Simulation summary

Crystal	Space group	Case	Theory	Result	lab value
Ca2MoO5	C2	-	r2SCAN	maximum directional lattice thermal conductivity at room temperature from the Boltzmann transport equation with r2SCAN 6.52 W/(m·K)	-
Cd₄SeS₃	I4̄2m, No. 121	-	a photodiode's simulation (drift-diffusion, with HSE06's gap and AMSET on r²SCAN's bands)	photodiode 3 dB bandwidth 35.43 GHz; product of 3 dB bandwidth and QE 35.07 GHz; saturation photocurrent density 6012.6 A/cm²; QE at 405 nm 99 %	-
ScCuS₂	P3m1, No. 156	-	r²SCAN+rVV10	net magnetization 0.00 μ_B/atom	-
Nb₁₂Zr₂Sc	I4/mmm, No. 139	-	r2SCAN	mass per unit volume 7.74 g cm⁻³; energy above the convex hull of competing phases 34 meV/atom; E_coh 6.14 eV/atom; N(EF) 1.41 per eV per atom	-
MgBe2O3	Pbcn	-	r2SCAN	r2SCAN phonon thermal conductivity in the a direction at room temperature from Boltzmann transport theory 15.42 W/(m·K); r2SCAN lattice thermal conductivity κL in the b direction at room temperature from the phonon Boltzmann equation 17.67 W/(m·K); lattice thermal conductivity along the c axis at room temperature (BTE, r2SCAN) 17.24 W/(m·K); phonon MFP at 50% of cumulative κL at room temperature from the Boltzmann transport equation with r2SCAN 66.9 nm; average LTC at room temperature excluding isotope scattering, from r2SCAN Boltzmann transport calculations 16.99 W/(m·K); four-phonon scattering fraction for heat-carrying modes at room temperature from the Boltzmann transport equation with r2SCAN 8.8 %	-
Pb2LaAl3O8	Pn-3m	-	DD-RSH-CAM with spin-orbit coupling	computed lowest direct band-to-band transition energy minus band gap in DD-RSH-CAM 0.28 eV	-
Pt2Se3S	P-3m1	(01-13) surface	r²SCAN+rVV10	surface energy γ 1.06 J/m2	-
Cu₃Ge₅P₆	I4̄3m, No. 217	-	r²SCAN+rVV10	mass per unit volume 4.99 g cm⁻³; energy above the convex hull of competing phases 84 meV/atom; E_coh 3.89 eV/atom	-
Bi₃Sr₄Br	Pm3̄m, No. 221	-	r²SCAN+rVV10	bulk modulus B 31 GPa	-
Bi4Ge3Se6S6	R3c	-	r2SCAN	bulk modulus B 29 GPa	-
SnNaBr₃	R3c, No. 161	-	r²SCAN+rVV10	elastic shear modulus 3 GPa; Young's modulus E 9 GPa	-
CaNb2O6	Pbcn	-	HSE06	phonon thermal conductivity κph at room temperature in the best heat-conducting direction, calculated with HSE06 5.58 W/(m·K)	-
MnCrSi₄	P6₂22, No. 180	-	r2SCAN	enthalpy of formation -0.19 eV/atom	-
CaMg2Se3	P-3m1	-	r²SCAN+rVV10	mass per unit volume 4.09 g cm⁻³; energy above the convex hull of competing phases 20 meV/atom; E_coh 4.07 eV/atom	-
PtGe₂O₆	P3̄1m, No. 162	temperature: 300	r2SCAN	maximum directional lattice thermal conductivity at room temperature from the Boltzmann transport equation with r2SCAN 51.31 W/(m·K); average LTC at room temperature excluding isotope scattering, from r2SCAN Boltzmann transport calculations 51.35 W/(m·K); four-phonon scattering fraction for heat-carrying modes at room temperature from the Boltzmann transport equation with r2SCAN 1.6 %; phonon MFP at 50% of cumulative κL at room temperature from the Boltzmann transport equation with r2SCAN 145.8 nm; r2SCAN phonon thermal conductivity in the a direction at room temperature from Boltzmann transport theory 48.84 W/(m·K); r2SCAN lattice thermal conductivity κL in the b direction at room temperature from the phonon Boltzmann equation 48.84 W/(m·K)	-
MgIn	Fd-3m	-	r2SCAN	bandwidth of hyperbolic dispersion 0.00 eV; chroma √(a*² + b*²) 3; CIE L* 93; CIELAB a* 3; colour coordinate b* -2; lowest plasma energy ħω_p over all polarisations 8.69 eV	-
WO3	P21/c	-	r2SCAN	static εr 54.8	WO3 (monoclinic, P21/c): static permittivity = 1000 (298 K, approximate value)
MoTiKCsN₄	Pca2₁, No. 29	-	r2SCAN	V/N 18.5 A^3/atom	-
Si₃H₄	P2₁/m, No. 11	-	r2SCAN	net magnetization 0.00 μ_B/atom	-
Zr₃Tm	P6₃/mmc, No. 194	-	r²SCAN, Reuss's bound at 300 K	Reuss bulk modulus KR at room temperature (r2SCAN) 77.7 GPa	-
SnIn₃O₆	Cmc2₁, No. 36	-	r2SCAN	mass per unit volume 7.22 g cm⁻³; energy above the convex hull of competing phases 194 meV/atom; E_coh 4.36 eV/atom; N(EF) 0.11 per eV per atom	-
Ta₄NaK₃O₁₂	Im3̄m, No. 229	temperature: 300, grain: 20	r2SCAN	maximum directional lattice thermal conductivity at room temperature from the Boltzmann transport equation with r2SCAN 6.53 W/(m·K); average LTC at room temperature excluding isotope scattering, from r2SCAN Boltzmann transport calculations 6.58 W/(m·K); four-phonon scattering fraction for heat-carrying modes at room temperature from the Boltzmann transport equation with r2SCAN 24.0 %; phonon MFP at 50% of cumulative κL at room temperature from the Boltzmann transport equation with r2SCAN 3.8 nm; r2SCAN phonon thermal conductivity in the a direction at room temperature from Boltzmann transport theory 6.53 W/(m·K); r2SCAN lattice thermal conductivity κL in the b direction at room temperature from the phonon Boltzmann equation 6.53 W/(m·K)	-
Al₁₉Ga₅Fe₇	Pm, No. 6	-	r2SCAN	net magnetization 0.00 μ_B/atom	-
IrRh₂	Pnma, No. 62	-	HSE06	computed VBM–CBM gap 0.00 eV	-